Zr3GeO8 [I-42m, tetragonal], neutral antisite germanium on the zirconium sublattice (4-fold site), 24-atom cell, from the pure elements | MACE-MPA-0 (machine-learned potential) | ΔE_f: 5.43 eV
Zr5Ag(101) [P4/mmm, tetragonal], 12.2 Å film | hybrid DFT (HSE06) (remark: doubtful: it includes the strain energy of another functional's geometry) | surface energy γ: 1.77 J/m^2
CrCo2Ni9 [P4/mmm, tetragonal], tungsten-for-chromium substitution, 1 in 4 | vdW-DF2 | density of states N(E) averaged over approximately E_F ± 0.4 eV: 1.400 states/eV per atom | spin polarization near E_F: -36.03 % | net spin magnetic moment per cell: 33.01 Bohr magnetons | largest single-site spin moment (m_max): 1.740 Bohr magnetons
Hf2Zr7 [P-62m, hexagonal], niobium-for-hafnium substitution, 1 in 6 | hybrid DFT (HSE06) | density of states N(E) averaged over approximately E_F ± 0.4 eV: 0.847 states/eV per atom
La2CuAl3 [P6_3/mmc, hexagonal], neutral native aluminum interstitial, 36-atom cell, from the pure elements | r2SCAN+SOC (remark: doubtful: it includes the strain energy of another functional's geometry) | ΔE_f: 1.60 eV
Ni2Sn3 [P6_3/mmc, hexagonal], neutral vacant tin site (10-fold site), 30-atom cell, Sn-rich | DFT (r2SCAN) | ΔE_f: 1.46 eV
Sc3Co2Pd [P4/mmm, tetragonal], neutral antisite scandium on the cobalt sublattice, 24-atom cell, from the pure elements | r2SCAN+rVV10 | ΔE_f: 2.14 eV
Fe2Pd7 [Fmmm, orthorhombic] | EAM (force field) (remark: without LO-TO splitting) | highest Γ-point phonon frequency: 219 cm⁻¹
Hg5Zn2Te7 [F222, orthorhombic], aluminum-for-mercury substitution (site 1 of 3), 1 in 10 | WC (remark: doubtful) | substitution energy E_sub: -0.01 eV
Zr6InAl [Pm-3, cubic], neutral vacant indium site, 32-atom cell | HISS | density of states N(E) averaged over approximately E_F ± 0.4 eV: 0.901 states/eV per atom
NbV5IrAu [Pmm2] | DFT-LDA (remark: doubtful: it includes the strain energy of another functional's geometry) | heat of formation: -0.24 eV/atom
CsHS(101) [I4/m, tetragonal], 6.0 Å film | hybrid DFT (HSE06) | ionisation energy: 5.15 eV
MgHf5N6(010) [C2/m, monoclinic], 4.7 Å film | DFT (r2SCAN) | density of states N(E) averaged over approximately E_F ± 0.2 eV: 0.681 states/eV per atom
Zn2InAl2(100) [I4/mmm, tetragonal], 4.0 Å film | DFT (r2SCAN) (remark: doubtful) | WF: 4.08 eV
ZrMoO4(110) [I4_1/amd, tetragonal], 8.8 Å film | hybrid DFT (HSE06) | surface energy γ: 1.55 J/m^2
Y6C2NTe3 [C2/m] | DFT-LDA (remark: doubtful: it includes the strain energy of another functional's geometry) | heat of formation: -1.25 eV/atom
GaAl6BN8 [F-43m, cubic] | DFT (r2SCAN) | lattice constant a: 8.609 angstrom
Hf3Zn3N [Fd-3m, cubic] | hybrid DFT (HSE06) (remark: doubtful: it includes the strain energy of another functional's geometry) | heat of formation: -0.72 eV/atom
PtNi3GeSi3 [R3, rhombohedral], arsenic-for-germanium substitution, 1 in 4 | DFT (r2SCAN) | lattice constant a: 6.471 angstrom | cell length c: 8.282 angstrom | average bond length at the dopant site (13 nearest neighbors): 2.725 angstrom | per-atom volume change ΔV/V_0: 0.780 %
Hf2Ta3VC6 [P3m1], neutral Ta vacancy (site 2 of 3), 48-atom cell | DFT-LDA | density of states N(E) averaged over approximately E_F ± 0.4 eV: 0.294 states/eV per atom
cristobalite SiO2(101) [P4_12_12, tetragonal], 4.1 Å film | DFT (r2SCAN) | ionisation energy: 8.66 eV [experiment: SiO2 (amorphous): ionisation energy 9.4 eV]
Y3Cu3Sb4 [I-43d], S substituting for Sb, 1 in 16 | DFT (PBEsol) | calculated widest gap in the density of states around E_F: 0.336 eV | calculated electronic gap between occupied and empty levels: 0.000 eV
Ba6Bi3O2 [I4/mmm, tetragonal] | BEEF-vdW | density of states N(E) averaged over approximately E_F ± 0.4 eV: 0.684 states/eV per atom
Fe7Co2 [P-3m1], (0001) surface, 7.3 Å film | EAM (force field) | surface energy γ: 1.98 J/m^2
Hf6Zn4InPb [I4/mmm] | hybrid DFT (HSE06) | density of states N(E) averaged over approximately E_F ± 0.4 eV: 0.555 states/eV per atom | excess enthalpy over a mechanical mixture of P4/mmm Hf3Zn2In and P4/mmm Hf3Zn2Pb: -2.229 meV per atom
CoPt5 [P4/mmm], (110) surface, 7.7 Å film | SevenNet-0 (machine-learned potential) | surface energy γ: 1.88 J/m^2
NbW3S2Se6 [Imm2, orthorhombic], neutral antisite selenium on the tungsten sublattice (next to 4 S and 2 Se), 24-atom cell, from the pure elements | SevenNet-l3i5 (machine-learned potential) (remark: doubtful: it includes the strain energy of another functional's geometry) | ΔE_f: 4.35 eV
Ge2SnCl4F4 [C2/m] | HSEsol | calculated energy gap: 3.13 eV
SiGe [Imm2, orthorhombic], bismuth-for-germanium substitution (next to 4 Si), 1 in 16 | DFT (r2SCAN) | substitution energy E_sub: 1.72 eV
ZnInPS(11-20) [R3m, rhombohedral], 16.0 Å film | DFT (PBEsol) | electron affinity (EA): 4.09 eV
Ti3MnPd4(110) [P4/mmm, tetragonal], 4.4 Å film | PET-OMat-S (machine-learned potential) | surface energy γ: 1.61 J/m^2
CoFe3Ni8 [Fmmm, orthorhombic] | PET-OMat-S (machine-learned potential) | average volume per atom: 11.0 Å3/atom